Calculated properties

When monoclinic Ga2 O5 Ti1 [P2₁] is calculated with r2SCAN meta-GGA, the electron effective mass including polaronic renormalisation is 7.6 m0.
We ran r2SCAN with spin–orbit coupling on orthorhombic Mn1 Pt2 Sc1 [Pmmm] and found that its local orbital moment on Sc for spin quantisation along the c axis is -0.013 μ_B, its local orbital moment on Mn for spin quantisation along the c axis is 0.001 μ_B, its m_orb(Sc) for M ∥ b is -0.010 μ_B and its m_orb(Mn) for M ∥ b is 0.015 μ_B.
We ran r2SCAN meta-GGA on skutterudite CeOs₄P₁₂ and found that its Vzz(Os) is 16.0 ×10²¹ V/m², its η of the EFG at Os is 0.00, its abs(CQ) for Os is 332 MHz and its frequency of the uppermost Os NQR line is 166 MHz.
When K4Pu3TiS8 [R-3m] is calculated with r2SCAN+rVV10, the average volume per atom is 25 Å³/atom.
We ran r2SCAN with spin–orbit coupling on C36 Laves phase TiCo₂ and found that its MCA constant is 0.11 MJ/m³, its magnetocrystalline energy is 0.012 meV per magnetic atom, its μ₀H_a is 0.43 T, its magnetic hardness parameter κ is 0.58 and its upper limit of the energy product is 78 kJ/m³.
When tetragonal Ca1 Ge2 Ir4 [P4₂/mnm] is calculated with r2SCAN meta-GGA, the abs(CQ) for Ir is 273 MHz and the frequency of the uppermost Ir NQR line is 137 MHz.
We ran r2SCAN meta-GGA on monoclinic Ga2 Ir1 Ni2 Pt1 Ti2 [Pm] and found that its net spin moment with SOC is 0.15 μB per formula unit.
When cubic Ga5 Ho3 O12 [Ia-3d] (at 300 K) is calculated with r2SCAN meta-GGA, the % of heat-carrying phonon scattering from 4ph processes is 3 and the percentage of κ_lat carried by phonon coherences is 13.
We ran HSE06 with spin–orbit coupling on orthorhombic As2 Zr1 [Pnma] and found that its undoped Seebeck coefficient at 300 K in the density-of-states scattering model is 2 μV K⁻¹.
We ran r2SCAN with HSE06 band edges on Cd-site Li in rhombohedral Cd1 F6 Sn1 [R-3] (in the growth that favours it most) (remark: further charges may be stable) and found that its defect formation energy E^f for a mid-gap Fermi level is 0.52 eV.
When orthorhombic Ga1 La4 N2 [Cmcm] is calculated with r2SCAN meta-GGA, the energy above hull (E_hull) is 85 meV/atom, the cohesive energy is 5.05 eV/atom, the electronic density of states at the Fermi level N(EF) is 0.63 per eV per atom and the unrenormalized Sommerfeld coefficient γ0 is 10.36 mJ/(mol K²).
When a neutral Pb vacancy in tetragonal Dy2 Pb1 Pd2 [P4/mbm] (Pb-rich) is calculated with r2SCAN meta-GGA, the unrelaxed defect formation energy is 2.32 eV.
When tetragonal As1 Cr1 La1 O1 [P4/nmm] is calculated with r2SCAN with spin–orbit coupling, the Cr orbital magnetic moment (spin quantization axis along a) is -0.010 μ_B.
When O-site Cl in rhombohedral Lu6 O12 W1 [R-3] (site 18f at 0.03 0.18 0.89, in the growth that favours it most) is calculated with r2SCAN with HSE06 band edges (remark: further charges may be stable), the defect formation energy E^f for a mid-gap Fermi level is 0.91 eV.
When orthorhombic Au1 Cu1 S1 [Cmcm] is calculated with r2SCAN shifted to the HSE06 gap, the absorption coefficient at 589 nm from direct transitions is 8.8 per μm.
When FeNi3Pd4 [C2/m] is calculated with r2SCAN with spin–orbit coupling, the orbital moment per Fe atom for M ∥ [1 0 0.92] is 0.057 μ_B and the m_orb(Fe) for M ∥ b is 0.057 μ_B.
We ran r2SCAN meta-GGA on tetragonal Co1 Pd12 Pt3 [P4/mmm] and found that its average atomic basin volume of cobalt from Bader analysis is 10.9 Å^3, its average atomic basin volume of palladium from Bader analysis is 14.6 Å^3 and its average atomic basin volume of platinum from Bader analysis is 17.0 Å^3.
We ran r2SCAN meta-GGA on tetragonal Al1 Au3 Ga4 Sr2 [P-4m2] and found that its elastic constant C44 is 18.4 GPa.
When triclinic Ba1 In4 [P-1] is calculated with r2SCAN meta-GGA, the elastic constant C46 is -0.4 GPa and the elastic constant C56 is -2.6 GPa.
When monoclinic Ce2 Na2 S6 U1 [C2/m] is calculated with r2SCAN+rVV10, the Vzz(Na) is -0.194 ×10²¹ V/m², the η of the EFG at Na is 0.34, the abs(CQ) for Na is 0.488 MHz and the frequency of the uppermost Na NQR line is 0.249 MHz.
When rhombohedral Ga1 Nb3 O24 P6 [R3] (at 300 K) is calculated with r2SCAN meta-GGA, the phonon thermal conductivity in the a direction inside one 100 nm grain is 1.7 W/mK, the lattice thermal conductivity along the b axis within a single 100 nm grain is 1.7 W/mK and the intragranular κ_lat along the c axis (grain size 100 nm) is 1.5 W/mK.
We ran r2SCAN with spin–orbit coupling on rhombohedral Co9 Y1 Zr2 [R3m] and found that its local orbital moment on Y for spin quantisation along the c axis is -0.018 μ_B and its Y orbital magnetic moment (spin quantization axis along a) is -0.015 μ_B.
We ran r2SCAN with spin–orbit coupling on tetragonal Cu2 O2 S2 Sr2 Zn1 [I4/mmm] and found that its undoped electrical conductivity over relaxation time along the a axis at 600 K is 2.3e-05 ×10¹⁸ per Ω m s and its intrinsic σ/τ along c at 600 K is 1.6e-05 ×10¹⁸ per Ω m s.
We ran r2SCAN+rVV10 on a HfSe₃/PbI₂ heterobilayer and found that its interface dipole is 0.004 eV.